Relaxed structures from a DFT study of interstitial H in amorphous Ga-Sn-Zn oxide (Ga:Sn:Zn = 1:2:4)

They can include metastable forms and reference structures, such as a clean host or a free molecule. Learned potentials proposed many of the starting structures, and made any amorphous part.

A periodic cell (Ga10HO95Sn20Zn40, charge -1), relaxed in r2SCAN:
166
Lattice="12.6752 0 0 0 12.6752 0 0 0 12.6752" pbc="T T T"
O 8.963 1.677 0.214
O 5.066 6.039 0.158
Zn 12.233 8.754 0.16
O 1.675 8.945 0.157
Ga 8.804 12.564 0.205
Zn 5.637 11.542 0.314
O 6.487 8.754 0.542
O 4.316 0.456 0.676
Sn 8.424 8.296 0.672
O 5.894 3.018 0.753
O 0.388 3.76 0.856
O 12.23 10.687 0.912
Ga 7.746 2.781 1.052
Zn 2.345 3.656 1.061
O 2.383 5.758 1.106
Zn 2.477 12.453 1.178
O 10.31 8.592 1.323
O 10.786 5.554 1.472
Sn 0.208 5.724 1.494
Ga 12.324 1.877 1.707
Ga 4.063 6.422 1.653
O 8.837 11.532 1.716
Zn 2.209 9.209 1.948
O 6.884 0.932 2.036
O 1.409 1.234 2.03
Sn 5.06 1.797 2.095
Zn 10.8 11.245 2.059
O 11.244 0.45 2.224
O 3.896 8.191 2.225
Zn 5.683 9.053 2.227
O 5.762 11.042 2.316
O 8.313 7.218 2.464
O 2.562 11.076 2.525
O 3.422 2.983 2.589
O 8.512 3.383 2.635
O 12.48 7.415 2.66
Zn 10.274 4.225 2.87
O 5.07 5.65 2.978
Sn 10.395 7.358 2.972
Sn 7.465 11.994 3.125
O 11.671 2.882 3.161
Zn 6.819 6.344 3.412
O 0.918 5.222 3.452
O 4.119 0.619 3.646
Zn 4.232 11.318 3.55
Zn 10.542 1.154 3.816
Sn 2.294 1.473 3.767
O 5.765 2.737 3.844
O 1.727 8.885 3.85
O 8.156 10.215 3.896
Zn 4.364 4.255 4.048
O 5.93 8.269 4.02
O 10.5 5.728 4.117
Zn 1.349 10.763 4.166
O 8.643 0.743 4.269
Sn 1.081 7.05 4.305
Sn 7.74 2.966 4.421
Zn 3.893 8.407 4.368
Zn 0.19 3.721 4.487
Sn 10.434 10.532 4.496
O 10.521 8.567 4.566
O 7.372 5.011 4.837
O 1.509 12.618 4.809
O 1.963 2.938 4.978
O 6.427 12.206 4.952
O 2.989 6.854 5.106
Zn 5.323 1.165 5.192
O 3.757 10.306 5.16
O 9.529 3.359 5.286
Sn 7.259 9.103 5.255
O 11.491 1.127 5.502
Zn 9.265 5.364 5.508
O 12.376 10.689 5.53
O 8.305 7.487 5.792
O 4.268 4.548 6.005
O 0.099 7.138 5.991
O 7.013 2.074 6.072
Sn 7.971 0.033 6.215
O 9.256 11.048 6.183
O 12.163 3.762 6.282
Sn 0.182 12.62 6.389
Ga 10.619 2.487 6.487
Zn 6.965 6.233 6.464
Ga 3.96 6.324 6.618
Zn 2.879 3.087 6.668
Zn 11.899 5.658 6.717
Zn 0.022 9.009 6.689
O 4.389 1.823 6.777
Zn 5.76 3.467 6.845
O 5.465 7.438 6.755
O 6.625 9.976 6.854
Sn 3.212 10.577 7.04
O 9.341 1.169 7.159
O 1.923 8.994 7.25
O 9.997 5.689 7.317
Zn 9.598 7.662 7.349
H 10.546 0.111 7.385
O 0.931 1.439 7.483
O 1.478 11.54 7.483
O 6.471 5.01 7.77
Zn 10.143 10.478 7.835
O 11.266 12.225 7.791
O 11.117 8.818 7.875
O 6.979 0.035 8.045
O 2.149 3.899 8.218
O 4.086 11.963 8.184
Sn 0.268 3.099 8.26
O 3.275 6.577 8.319
O 10.893 2.86 8.395
Sn 6.23 8.703 8.384
O 4.24 9.376 8.411
Zn 8.223 1.984 8.506
O 8.137 8.067 8.539
Sn 4.994 1.027 8.556
O 12.373 5.089 8.653
O 6.324 2.546 8.762
Zn 1.58 5.675 9.063
Sn 2.558 8.393 9.103
Sn 10.395 4.812 9.223
Zn 1.095 11.715 9.322
Ga 6.784 4.255 9.363
O 8.582 3.843 9.493
O 9.321 11.077 9.517
Zn 10.545 0.152 9.691
O 0.906 7.446 9.661
Zn 11.719 7.923 9.724
O 3.619 1.887 9.786
O 6.412 10.264 9.75
Zn 4.553 10.962 9.881
O 10.253 6.647 10
O 2.241 10.284 9.979
Sn 7.44 11.969 9.982
O 8.814 0.979 10.111
O 5.958 7.552 10.064
O 0.789 2.858 10.223
Zn 4.431 6.229 10.184
O 5.515 0.167 10.344
Ga 2.582 3.341 10.3
Zn 8.499 7.599 10.343
O 12.326 12.376 10.271
O 2.725 5.173 10.649
O 5.76 4.776 10.722
O 3.395 7.88 10.925
O 11.639 9.389 11.011
O 10.705 4.011 11.146
Ga 10.058 10.251 11.06
Zn 9.109 2.729 11.232
Zn 4.199 1.232 11.553
Zn 5.348 8.633 11.574
O 8.695 9.206 11.57
Zn 12.367 3.177 11.727
Zn 1.915 6.909 11.849
Ga 2.506 10.198 11.819
O 4.378 10.427 11.879
O 7.325 11.889 12.019
O 10.293 11.874 11.967
O 3.232 2.942 12.143
O 8.421 6.684 12.138
O 1.762 11.912 12.157
Sn 12.38 12.146 12.244
Zn 4.701 4.173 12.3
Zn 6.867 5.56 12.287
Zn 9.853 5.309 12.449
O 8.195 4.124 12.495
O 0.078 6.796 12.497
O 12.222 1.417 12.588

A periodic cell (Ga10HO95Sn20Zn40, charge -1), relaxed in HSE06:
166
Lattice="12.6752 0 0 0 12.6752 0 0 0 12.6752" pbc="T T T"
O 8.93 1.669 0.203
O 5.072 6.025 0.165
Zn 12.242 8.762 0.153
O 1.683 8.968 0.161
Ga 8.788 12.558 0.198
Zn 5.635 11.552 0.322
O 6.506 8.736 0.552
O 4.318 0.465 0.683
Sn 8.431 8.272 0.668
O 5.896 3.006 0.764
O 0.398 3.77 0.857
O 12.213 10.703 0.897
Ga 7.743 2.78 1.057
Zn 2.353 3.66 1.061
O 2.392 5.759 1.12
Zn 2.475 12.456 1.179
O 10.298 8.579 1.326
O 10.803 5.543 1.466
Sn 0.211 5.723 1.503
Ga 12.334 1.874 1.716
Ga 4.073 6.421 1.654
O 8.822 11.552 1.721
Zn 2.24 9.217 1.948
O 1.414 1.236 2.047
O 6.868 0.921 2.052
Sn 5.062 1.795 2.103
Zn 10.79 11.267 2.055
O 11.246 0.463 2.227
O 3.914 8.189 2.231
Zn 5.704 9.054 2.236
O 5.766 11.04 2.329
O 8.322 7.21 2.456
O 2.568 11.084 2.533
O 3.431 2.969 2.589
O 8.513 3.365 2.641
O 12.468 7.399 2.671
Zn 10.278 4.225 2.865
O 5.077 5.66 2.982
Sn 10.394 7.363 2.97
Sn 7.463 11.997 3.135
O 11.684 2.889 3.155
Zn 6.832 6.343 3.421
O 0.923 5.237 3.455
Zn 4.232 11.325 3.564
O 4.12 0.626 3.657
Zn 10.542 1.159 3.82
Sn 2.3 1.461 3.772
O 5.778 2.735 3.844
O 1.717 8.878 3.837
O 8.146 10.224 3.906
Zn 4.386 4.254 4.04
O 5.943 8.273 4.035
O 10.482 5.736 4.1
Zn 1.35 10.761 4.168
O 8.64 0.737 4.272
Sn 1.077 7.056 4.302
Sn 7.747 2.97 4.423
Zn 3.896 8.404 4.371
Zn 0.204 3.721 4.484
O 10.5 8.581 4.544
Sn 10.423 10.539 4.5
O 7.378 5.001 4.843
O 1.496 12.624 4.808
O 1.965 2.916 4.975
O 6.441 12.213 4.96
O 2.974 6.867 5.116
Zn 5.337 1.169 5.197
O 3.736 10.31 5.176
O 9.534 3.347 5.278
Sn 7.273 9.101 5.255
O 11.489 1.12 5.507
Zn 9.272 5.355 5.502
O 12.366 10.695 5.532
O 8.297 7.489 5.795
O 4.269 4.56 6.002
O 0.091 7.137 5.973
O 7.025 2.079 6.064
Sn 7.981 0.044 6.209
O 9.249 11.058 6.178
O 12.173 3.759 6.281
Sn 0.175 12.617 6.384
Ga 10.627 2.488 6.484
Zn 6.953 6.239 6.47
Ga 3.946 6.331 6.62
Zn 2.898 3.113 6.655
Zn 11.907 5.653 6.726
Zn 0.009 9.003 6.689
O 4.403 1.832 6.785
Zn 5.766 3.465 6.844
O 5.453 7.428 6.777
O 6.625 9.948 6.848
Sn 3.202 10.579 7.05
O 9.344 1.172 7.153
O 10.001 5.675 7.314
O 1.907 9.016 7.274
H 10.548 0.111 7.379
Zn 9.582 7.639 7.373
O 0.873 1.421 7.51
O 1.488 11.561 7.47
O 6.492 4.992 7.766
Zn 10.132 10.483 7.835
O 11.257 12.219 7.785
O 11.097 8.818 7.87
O 6.988 0.037 8.036
O 2.136 3.888 8.206
O 4.092 11.968 8.167
Sn 0.265 3.101 8.258
O 3.255 6.589 8.312
O 10.895 2.876 8.383
Sn 6.218 8.702 8.381
O 4.229 9.379 8.405
Zn 8.221 1.972 8.506
O 8.107 8.043 8.541
Sn 4.994 1.027 8.553
O 12.371 5.081 8.654
O 6.322 2.538 8.765
Zn 1.579 5.674 9.069
Sn 2.552 8.398 9.106
Sn 10.397 4.801 9.215
Zn 1.098 11.73 9.312
Ga 6.789 4.243 9.357
O 8.586 3.841 9.494
O 9.311 11.068 9.527
Zn 10.538 0.13 9.687
O 0.905 7.451 9.651
Zn 11.717 7.927 9.715
O 6.416 10.273 9.728
O 3.626 1.887 9.78
Zn 4.56 10.964 9.867
O 10.252 6.635 9.968
O 2.242 10.29 9.973
Sn 7.437 11.971 9.97
O 8.806 0.965 10.107
O 5.926 7.574 10.057
O 0.79 2.87 10.216
Zn 4.425 6.237 10.183
O 5.518 0.168 10.329
Ga 2.583 3.334 10.294
Zn 8.521 7.605 10.342
O 12.32 12.36 10.279
O 2.736 5.162 10.634
O 5.776 4.782 10.714
O 3.377 7.887 10.92
O 11.617 9.379 11.013
O 10.706 4.007 11.134
Ga 10.05 10.254 11.074
Zn 9.102 2.731 11.231
Zn 4.207 1.239 11.553
Zn 5.356 8.649 11.578
O 8.702 9.195 11.583
Zn 12.371 3.174 11.729
Ga 2.506 10.207 11.808
Zn 1.92 6.917 11.86
O 4.377 10.433 11.874
O 7.319 11.884 12.002
O 10.286 11.877 11.97
O 3.241 2.947 12.136
O 8.432 6.677 12.133
O 1.751 11.911 12.164
Sn 12.376 12.152 12.242
Zn 4.719 4.165 12.289
Zn 6.875 5.561 12.276
O 8.196 4.12 12.508
Zn 9.857 5.293 12.454
O 0.097 6.801 12.521
O 12.236 1.413 12.598

A periodic cell (Ga10O95Sn20Zn40), relaxed in r2SCAN:
165
Lattice="12.6752 0 0 0 12.6752 0 0 0 12.6752" pbc="T T T"
Zn 12.371 8.776 0.148
O 1.752 8.925 0.109
O 5.02 6.024 0.204
Zn 5.61 11.459 0.296
O 8.994 1.565 0.354
Ga 8.8 12.445 0.357
Sn 8.287 8.347 0.505
O 6.375 8.918 0.47
O 4.362 0.436 0.696
O 0.387 3.831 0.727
O 5.941 2.943 0.755
O 10.248 8.604 0.975
O 12.397 10.598 0.99
Ga 7.795 2.753 1.101
Zn 2.176 3.265 1.06
O 2.313 5.919 1.088
Zn 2.502 12.469 1.128
O 10.768 5.607 1.352
Sn 0.212 5.737 1.357
Ga 4.006 6.445 1.693
Ga 12.189 1.589 1.796
O 8.742 11.291 1.81
Zn 2.136 9.275 1.928
Zn 10.679 10.695 1.861
O 1.399 1.318 1.964
Sn 5.121 1.762 2.137
O 3.815 8.233 2.236
Zn 5.605 9.057 2.202
O 6.969 0.915 2.278
O 8.256 7.344 2.333
O 11.309 0.055 2.38
O 12.474 7.48 2.43
O 5.684 11.027 2.374
O 3.435 2.936 2.529
O 2.45 11.143 2.523
O 8.503 3.438 2.682
Sn 10.364 7.444 2.657
Zn 10.296 4.294 2.83
O 5.016 5.654 2.986
O 11.588 2.807 3.079
Sn 7.4 11.842 3.219
O 0.752 5.264 3.4
Zn 6.755 6.446 3.392
O 10.652 9.347 3.49
Zn 4.087 11.322 3.583
O 4.145 0.626 3.679
Sn 2.309 1.479 3.735
O 5.725 2.853 3.84
O 1.587 8.988 3.846
Zn 10.635 1.014 3.866
Zn 0.895 10.886 3.886
Zn 4.23 4.272 4.04
O 10.415 5.95 3.97
O 5.852 8.228 3.953
Sn 0.996 7.103 4.227
O 8.047 10.117 4.185
Zn 3.745 8.465 4.329
O 9.091 12.562 4.394
Sn 7.634 3.313 4.471
Zn 0.152 3.695 4.456
O 1.472 12.649 4.728
Sn 10.026 10.669 4.8
O 1.995 3.019 4.872
O 7.362 5.26 4.885
O 6.487 12.305 5.024
O 2.913 6.881 5.062
O 11.968 11.162 5.094
Zn 5.379 1.249 5.184
O 3.972 10.258 5.2
O 9.498 3.519 5.285
Sn 6.955 8.945 5.415
O 11.525 1.318 5.505
Zn 9.319 5.587 5.472
O 8.417 7.602 5.792
O 12.619 7.112 5.882
O 7.059 2.151 5.994
O 4.235 4.582 5.977
Sn 0.144 0.022 6.327
O 12.148 3.792 6.274
Sn 7.984 12.668 6.344
Ga 10.54 2.543 6.481
Ga 4.015 6.359 6.53
O 9.161 10.982 6.553
Zn 2.739 2.893 6.675
O 5.559 7.529 6.658
O 4.4 1.84 6.77
Zn 11.9 5.632 6.771
Zn 7.186 6.348 6.815
Zn 5.661 3.52 6.864
O 6.613 10.023 6.976
Sn 3.214 10.601 7.004
O 9.303 1.233 7.175
O 2.057 8.921 7.174
O 1.089 1.542 7.305
Zn 0.19 8.483 7.274
O 1.439 11.47 7.3
O 9.989 5.732 7.372
Zn 9.625 7.752 7.43
O 11.077 8.9 7.67
O 6.323 5.072 7.839
O 11.63 12.179 7.896
Zn 10.453 10.644 7.969
O 6.968 0.061 8.11
O 2.146 3.895 8.212
O 4.056 11.991 8.191
Sn 0.274 3.067 8.253
O 3.379 6.594 8.272
O 10.909 2.79 8.402
Zn 8.199 2.041 8.521
O 7.987 7.717 8.468
Sn 6.216 8.763 8.487
O 4.243 9.44 8.479
Sn 4.997 1.037 8.559
O 6.303 2.577 8.71
O 12.353 5.035 8.7
Zn 1.636 5.668 8.96
O 0.776 7.474 9.142
Sn 2.586 8.39 9.081
Zn 0.689 11.514 9.114
Sn 10.38 4.728 9.235
Zn 10.586 0.338 9.378
Ga 6.739 4.255 9.389
O 8.541 3.868 9.463
O 9.389 11.152 9.572
O 3.662 1.92 9.792
O 6.465 10.306 9.807
O 1.984 10.202 9.907
Zn 4.602 11.033 9.866
Sn 7.508 12.005 10.044
O 8.847 1.02 10.124
Zn 4.437 6.171 10.093
O 5.901 7.567 10.094
O 0.787 2.756 10.211
O 10.25 6.472 10.24
Ga 2.563 3.322 10.287
Zn 8.463 7.465 10.3
O 5.559 0.201 10.364
Zn 11.934 7.462 10.395
O 12.173 12.323 10.353
O 2.686 5.17 10.606
O 5.708 4.732 10.765
O 3.352 7.824 10.872
O 11.674 9.311 10.997
Ga 10.09 10.188 11.025
O 10.688 3.873 11.129
Zn 9.141 2.613 11.313
O 8.647 9.145 11.369
Zn 4.273 1.254 11.56
Zn 5.206 8.623 11.565
Zn 12.35 3.056 11.725
Ga 2.407 10.248 11.714
O 4.288 10.457 11.783
Zn 2.094 6.811 11.96
O 3.216 2.91 12.138
O 8.272 6.65 12.114
O 1.717 11.938 12.15
O 7.325 11.889 12.084
O 0.101 6.798 12.244
Zn 9.828 5.331 12.303
Zn 6.818 5.441 12.33
O 10.275 11.595 12.259
Sn 12.329 12.063 12.285
Zn 4.628 4.167 12.39
O 8.229 4.051 12.492
O 12.089 1.336 12.672
